| compound | space group | system | functional | remark | result |
|---|---|---|---|---|---|
| BiCuO3 | #62 | - | r²SCAN+SOC | The undoped crystal's own electrons and holes change the coefficient by 10 μV/K or more up to 10¹⁸ per cm³ at 600 K and up to 10²⁰ at 900 K, and the second set's often at heavier doping and lower temperature too. Those values, of which some even have their sign reversed, hang on the gap, and on giving electrons and holes the same relaxation time. r2SCAN usually makes a gap too narrow | intrinsic Seebeck coefficient along the b axis at 900 K 18 μV K⁻¹ |
| CaMnCuGe2 | #119 | - | r²SCAN+SOC | - | Mn orbital magnetic moment (spin quantization axis along c) 0.013 μ_B; μ_orb of Mn (spins ∥ a) 0.012 μ_B |
| hexagonal GST-124 | #166 | hole transport | r²SCAN+SOC | The undoped crystal's own electrons and holes change the coefficient by 10 μV/K or more up to 10¹⁸ per cm³ at 300 K, up to 10¹⁹ at 600 K and up to 10²⁰ at 900 K, and the second set's often at heavier doping and lower temperature too. Those values hang on the gap, and on giving electrons and holes the same relaxation time. r2SCAN usually makes a gap too narrow. HSE06 gives these bands a gap of 0.21 eV | maximum S²σ/τ at 900 K 74 ×10¹⁰ W/(m K² s) |
| amorphous antimony-tellurium-selenium (7 at.% Sb, 21 at.% Te and 72 at.% Se) | - | - | r²SCAN with HSE06's shift | - | computed E_g (Tauc) 1.213 eV; refractive index at 1550 nm 3.080 |